Calculated properties

single zirconium atom on the (0001) face of hafnium by DFT (PBEsol) (remark: the same calculation in r2SCAN+rVV10 missed its lab check on barriers) → minimum activation energy for surface diffusion by hopping 0.042 eV
aqueous-phase scission of the tin–oxygen bond in Sn(OH)2F-OSn(OH)3 (a molecular model for SnO2) by H2O2 (whose oxygen–oxygen bond stays intact), +3 explicit H₂O, c(etchant) = 1 mol/L, metal first coordinates the entering group, alternative to the most favorable path found by PBE0-D3(BJ)/SMD//B3LYP-D4 (remark: this method missed its lab check; the metal has fewer neighbors than in many solids, so may react far more easily than its film; the metal may hold too few waters; ωB97M-V's barriers on metals are below measured ones; forms with a further bridge, which can be much lower, were left out) → Gibbs free energy barrier at 25 °C (largest rise from the reactants or any preceding minimum) 52.0 kJ/mol
a single Cr adatom at a close-packed step of Al(100) by transition-state theory on PBEsol with r2SCAN+rVV10's prefactor (remark: the same calculation in r2SCAN+rVV10 missed its lab check on barriers) → terrace diffusion hop rate per path at 25 °C 3.3 s⁻¹, terrace diffusion hop rate per path at 100 °C 890 s⁻¹, terrace diffusion hop rate per path at 250 °C 530000 s⁻¹, terrace diffusion hop rate per path at 400 °C 1.9e+07 s⁻¹
cubic CoSi2 [Fm-3m], random distribution of Al on the Si sublattice, 5.8 defects per 100 lattice sites, i.e. 9% of the Si sublattice by DFT (PBEsol) → minimum Al–Al nearest-neighbor distance 2.68 Å, minimum Al–Co nearest-neighbor distance 2.32 Å, minimum Al–Si nearest-neighbor distance 2.62 Å, minimum Co–Co nearest-neighbor distance 3.57 Å, minimum Co–Si nearest-neighbor distance 2.25 Å, minimum Si–Si nearest-neighbor distance 2.60 Å
monoclinic HfO2 [P21/c], C replacing O paired with Ta replacing Hf, charge +2, spin 1/2, on the O site with 3 Hf at a mean 2.08 Å, about C1 symmetry, nucleus: O with 3 Hf at 2.05 to 2.10 Å, 2.8 Å from the atom with the most spin by hybrid DFT (HSE06) → isotropic ¹⁷O hyperfine constant A_iso -8.28 MHz, ¹⁷O anisotropic hfi parameter (A∥ − a)/2 -3.21 MHz, ¹⁷O C_Q -0.81 MHz, EFG asymmetry parameter η 0.65, integrated spin magnetization in the atom's Voronoi volume 0.020 electrons, s-projected spin magnetization within the atom's PAW sphere 0.001 electrons
wurtzite ZnO [P63mc], Ag replacing Zn paired with a Zn-site vacancy, net magnetization 0 μB (q = -1), 1 μB (q = -2) by DFT (r2SCAN) (remark: this method missed its lab check) → transition level ε(−2/−1) measured from the VBM 0.72 eV, transition level ε(−2/−1) measured down from the CBM 0.54 eV
V_O+N near the SiO2/Si0.75Ge0.25(001) interface, with the Si0.75Ge0.25 strained to Si, distance from interface 1 into the Si0.75Ge0.25: 0.3 Å by TASK (remark: one site in one model; one charge is only metastable; the same calculation in HSE06 missed its lab check) → E(0/-1) − E_V, with E_V of Si0.75Ge0.25 -0.26 eV
amorphous phase of In-Ga-Zn-O with 5:1:6 cation stoichiometry, O atom (bonded to 3 In and 1 Zn; 2.89 Å from the defect) at interstitial H (charge +1; as a hydroxyl; nearest metals In at 2.6 Å, Zn at 2.7 Å, In at 2.8 Å, In at 2.8 Å and Ga at 2.9 Å) by HSE06 on r2SCAN geometries (remark: such values missed their lab check; a learned potential made the glass) → oxygen-17 quadrupolar coupling C_Q 1.91 MHz
tetragonal CuAl2 [I4/mcm], freestanding 0.8 nm thick membrane with (100) surface orientation, made, ordered hydrogen adsorption at 3.5 atoms/nm² on the upper face of a slab of 8 atomic planes, each side ending in Al initially 1.09 Å from the Al plane beneath by RPBE on rescaled r2SCAN geometries (remark: not checked against measurements) → surface binding energy per adsorbed H atom with respect to ½ H2 (negative if favourable, not ZPE-corrected) 0.08 eV
bare Ag(111), ordered monolayer of the thiol C6HF5S (R-SH → RS* + ½ H2, R = pentafluorophenyl), 3.47 molecules per nm², 2 per cell by r2SCAN+rVV10 on rev-vdW-DF2 geometries (remark: not checked against measurements) → work function Φ of the uncoated substrate 4.53 eV
clean Ir(111) single-crystal surface, ordered monolayer of the phosphonic acid C7H9O3P (R-PO(OH)2 → RPO3H* + ½ H2, R = benzyl), Γ = 4.49 molecules nm⁻², 2/cell by BEEF-vdW on rev-vdW-DF2 geometries (remark: not checked against measurements) → work function Φ of the uncoated substrate 5.72 eV
initially bare RuAl(110), after adsorbing 4.0 O per nm², 1.00 nm² cell by r2SCAN+rVV10 (remark: a rebuilt layer, which a real surface needn't reach; from a provisional projection; r2SCAN+rVV10's magnetism here may be an artefact) → mean ICOHP of the intact Al–Ru back bonds before modification, for surface Al bonded to 1 O of the added atoms -1.80 eV, bond-averaged ICOHP for intact back bonds from surface Al with 1 added O to neighboring Ru, after modification -1.95 eV
dissociation of adsorbed Si2H6 into 2 SiH3* on Si-terminated NiSi2(111) precovered with 7.8 CO nm⁻², in-plane cell area 1.15 nm² by r2SCAN+rVV10//rev-vdW-DF2 (remark: the same calculation in rev-vdW-DF2 missed its lab check on clean surfaces' barriers; the layer has a lower arrangement that the search missed; counts from the reactant's rearranged layer; the top may be too high, as its layer is in a higher form than the reactant's; the layer is metastable) → TS energy vs. gas-phase reactant 0.93 eV, change in apparent activation energy relative to the clean surface, both measured from the gas phase 0.42 eV
α-Al2O3 [R-3c], C on Al's site next to C on Al's site, charge +3, spin 1/2, about C1 symmetry, nucleus: O with 4 Al at 1.87 to 2.05 Å, 2.47 Å from the atom with the most spin by r2SCAN on HSE06 geometries (remark: in a test radical the isotropic part was over 25% off the all-electron value) → isotropic ¹⁷O hyperfine constant A_iso -24.1 MHz, ¹⁷O anisotropic hfi parameter (A∥ − a)/2 -26.2 MHz
clean Ni(111) single-crystal surface, ordered monolayer of the alcohol C4H10O (R-OH → RO* + ½ H2, R = butyl), Γ = 3.85 molecules nm⁻², 1/cell by rev-vdW-DF2 (remark: this kind of calculation missed its lab check; such tilts were far too large) → chain tilt angle from the surface normal 62 deg
gaseous GaCl(OiPr), name: chloro(isopropoxo)gallium by G0W0@ωB97X-D3(BJ)//ωB97X-D3(BJ) (remark: not checked against measurements) → IE of occupied level 13, numbered from the top with degenerate levels merged 14.6 eV, IE of occupied level 14, numbered from the top with degenerate levels merged 15.1 eV, IE of occupied level 15, numbered from the top with degenerate levels merged 16.0 eV, IE of occupied level 16, numbered from the top with degenerate levels merged 16.4 eV, IE of occupied level 17, numbered from the top with degenerate levels merged 19.6 eV, IE of occupied level 18, numbered from the top with degenerate levels merged 19.7 eV
amorphous Ga-Zn oxide (Ga:Zn = 5:1), O atom (neighbours Ga at 1.87 Å (which has 4 O), Ga at 1.96 Å (5 O), Ga at 2.00 Å (4 O), Ga at 2.25 Å (5 O); 2.92 Å from the defect) at an O vacancy (charge +2; the missing O was bonded to 3 Ga; nearest metals Ga at 2.3 Å, Ga at 2.3 Å, Ga at 2.9 Å, Ga at 3.0 Å and Zn at 3.3 Å) by r2SCAN ΔSCF (remark: not checked against measurements; a learned potential made the glass; includes a lasting rearrangement of the glass; without the cell's charged background, about 0.2 eV higher per unit of positive charge) → O 1s core-level binding energy shift relative to the O average in the defect-free film 0.79 eV
amorphous In2O3, O atom (bonded to 4 In at 2.10 to 2.22 Å), defect-free, quenched sample 5 by DFT (r2SCAN) (remark: such values missed their lab check; a learned potential made the glass) → oxygen-17 quadrupolar coupling C_Q -1.23 MHz, EFG asymmetry parameter η 0.41
a single N adatom on bare α-quartz SiO2(0001), closed by siloxane bridges by r2SCAN+rVV10 (remark: not checked against measurements; the adatom is metastable, as it's lower once it enters or rearranges the surface) → adatom adsorption energy, E_ads = E(slab+atom) − E(slab) − E(atom) -0.074 eV
the aqueous oxidation of the Si-H bond of Si(SiH3)2F-H (a cluster model of silicon) by ClO⁻, 3 further explicit waters, etchant at 1 mol/L, multistep oxidation by ωB97M-V/SMD//B3LYP-D4 (remark: this method missed its lab check; the change with temperature is unreliable; only the oxidant's O transfer was searched, and its Cl transfer may be much faster) → Gibbs free energy barrier at 80 °C (largest rise from the reactants or any preceding minimum) 65.0 kJ/mol, per-bond log10 TST rate (rate in s⁻¹) for 1 M etchant at T = 80 °C 3.3
zinc-blende CdTe [F-43m], Sb on Cd's site, net spin 0 μB at charge +1 and 1 μB at charge 0 by HISS (remark: from an extrapolated curve; such values missed their lab check) → Franck–Condon relaxation energy in charge state 0 after a vertical transition from charge state +1 0.79 eV
oxygen vacancy near the interface of (0001)-oriented GaN with Al2SiO5, depth 0.8 Å in the amorphous Al2SiO5 from interface 1 (Ga-polar (0001) GaN/a-Al2SiO5), site with 2 Al and 1 Ga neighbours by DFT (r2SCAN) (remark: one site in one model; a lower structure may be missing; the same calculation in HSE06 missed its lab check) → effective Hubbard correlation energy U of the defect at charge +1 0.39 eV
rutile (TiO2), Ga replacing Ti paired with a H interstitial, charge -1, spin 1/2, about C1 symmetry, nucleus: O with 3 Ti at 1.86 to 2.04 Å, 2.04 Å from the atom with the most spin by DD-PBE0 on HSE06 geometries (remark: the sign means little, as η is near 1) → ¹⁷O C_Q 1.27 MHz
an intermediate of the gas-phase ligand exchange PtF6 + BCl3 → PtClF5 + BCl2F, triplet, whose only reacting bonds are the old Pt-F and the new B-F by PBE0-D3(BJ)//ωB97X-D3(BJ) (remark: not checked against measurements; strong spin-orbit coupling is left out) → relative enthalpy ΔH at 298 K (isolated reactants taken as zero) -63.6 kJ/mol